| formula | symmetry | system | theory | remark | result |
|---|---|---|---|---|---|
| ordered In0.125Al0.875N | Cm | Si interstitial (Si_i), chemically ordered alloy | HSE06 | - | distance from the Si atom to its nearest neighbour, N (charge +2) 1.71 Å; distance from the Si atom to its nearest neighbour, N (charge 0) 1.66 Å; distance from the Si atom to its nearest neighbour, N (charge -1) 1.72 Å; distance from the Si atom to its nearest neighbour, N (charge -2) 1.81 Å |
| CH2C(C)O(a) → CH2CO(a) + C(a) on the rhodium (111) surface | - | - | rev-vdW-DF2 | - | C-C distance in the transition state (breaking bond) 1.99 Å; magnitude of the transition state's imaginary frequency (rigid slab) 301 cm-1; net Bader charge on the adsorbate in the transition state -0.48 e; zero-point correction to the forward barrier -0.08 eV |
| Si(111), with one H on each top Si atom | - | etch step Cl2(g) → Cl (on a further Si) + Cl (on a further Si), with the surface's Si-Si and Si-Si parted (the first reaction of Cl2 near the Ge-Si back bond of (*Si)GeCl3), 1.15 nm² cell | RPBE//r²SCAN+rVV10 | not checked against measurements | adsorption energy before reaction (negative if bound) 0.27 eV; reaction energy (from the separated reactants to the product) -0.11 eV |
| Mg-doped polar orthorhombic HfO2 (Pca2₁) with Mg on 3.12% of cation sites and charge-compensating vacancies on 1.56% of O sites | - | (001) thin film, in-plane biaxial strain 0%, one Hf31MgO63 quasirandom supercell, homogeneous ferroelectric switching along the polar/spacer layer-exchange path | r2SCAN | the same calculation in r2SCAN+rVV10 missed its lab check; real films switch at far lower fields | intrinsic coercive field from the path's steepest slope (forward) 24.1 MV/cm; intrinsic coercive field from the path's steepest slope (backward) 27.2 MV/cm |
| amorphous In-Ga mixed oxide with a molar In-to-Ga ratio of 1:1 | - | O atom (bonded to 1 In and 2 Ga; 3.18 Å from the defect) at an O vacancy holding one H (charge -1; as H on metal; the missing O was bonded to 1 In and 2 Ga; nearest metals Ga at 1.9 Å, Ga at 2.1 Å, In at 2.2 Å, In at 3.5 Å and Ga at 3.7 Å) | r2SCAN | such values missed their lab check; a learned potential made the glass; metals trap two of the electrons, and in HSE06 such forms are almost never as stable as charge +1 | quadrupole coupling C_Q of ¹⁷O 4.55 MHz; field-gradient asymmetry η 0.53 |
| bare amorphous HfO2 | - | MoOCl4 adsorbed, 1.19 nm² cell, gas at 10 Pa | transition-state theory on optB88-vdW//r²SCAN+rVV10 | not checked against measurements; one patch of a glass that a learned potential made; the adsorbed molecule has a nearly broken bond | log10 of the equilibrium fractional coverage by the intact molecule, ignoring reactions (250 °C) 0.0 |
| regular C-C bond near the SiO2/4H-SiC interface (polar faces, model 4) | - | 1.1 Å into the 4H-SiC from interface 1, the Si face, (0001), of 4H-SiC against SiO2, total charge 0, reaction: C-C + NH3 → C-NH2 + H-C | RPBE | one path at one site in one model; not checked against measurements | energy of the initial state relative to the neutral site alone and NH3 in the gas 1.42 eV; energy of the transition state relative to the neutral site alone and NH3 in the gas 4.57 eV; energy of the final state relative to the neutral site alone and NH3 in the gas 2.89 eV |
| β-Si3N4(0001) with F and NH coverages of 6.0 and 6.0 nm⁻², respectively | - | ligand transfer F* + SiCl4 → Cl* + SiFCl3, which hands Cl to a top Si atom (originally bonded to 3 N and 1 F), 1.50 nm² slab cell | r²SCAN+rVV10 | - | Bader charge of the reacting F atom at the transition state -0.91 e; Bader charge of the reacting Cl atom at the transition state -0.72 e |
| gas-phase dissociation Ge(NMe2)3⁺ → Ge(NMe2)2 + NMe2⁺ | - | - | ωB97M-V//ωB97X-D3(BJ) | not checked against measurements; a ground state's spin is unsure; the ion is taken intact, though it has a lower isomer | dissociation energy at 0 K 4.22 eV |
| the aqueous cleavage of the Ge-O bond of Ge(OH)3-OH by HF | - | 3 further explicit waters, etchant at 1 mol/L, associative path | r²SCAN-D4/SMD//B3LYP-D4 | this method missed its lab check | Gibbs energy of the reactant complex relative to the separated reactants (25 °C) 15.2 kJ/mol; Gibbs energy of the first transition state relative to the separated reactants (Ge-F forms and 2 H transfers, 25 °C) 28.5 kJ/mol; Gibbs energy of the first intermediate relative to the separated reactants (adduct, 25 °C) 6.5 kJ/mol; Gibbs energy of the second intermediate relative to the separated reactants (adduct, 25 °C) 1.1 kJ/mol; Gibbs energy of the third intermediate relative to the separated reactants (adduct, 25 °C) -3.5 kJ/mol; Gibbs energy of the third transition state relative to the separated reactants (Ge-O breaks, 25 °C) 16.7 kJ/mol |
| amorphous phase of In-Ga-Zn-O with 1:2:1 cation stoichiometry | - | O atom (bonded to 1 Ga and 3 Zn; 2.85 Å from the defect) at an O vacancy (charge 0; the missing O was bonded to 1 In, 1 Ga and 1 Zn; nearest metals Ga at 1.6 Å, Zn at 1.8 Å, In at 2.0 Å, Zn at 3.4 Å and Ga at 3.5 Å) | HSE06 on r²SCAN geometries | such values missed their lab check; a learned potential made the glass | quadrupole coupling C_Q of ¹⁷O -1.25 MHz |
| the Nb adatom on Si-terminated C40 NbSi2(10-11) | - | ideal cut | PBEsol | not checked against measurements; its lowest form is Nb on Si's site plus Si adatom; may depend on the cell's size; uses lower magnetic states in which it wasn't relaxed; another, rearranged cut of this plane is lower; this ideal face wouldn't be stable in equilibrium | effective formation energy (against the bulk, stoichiometric crystal at 300 °C) 0.68 eV |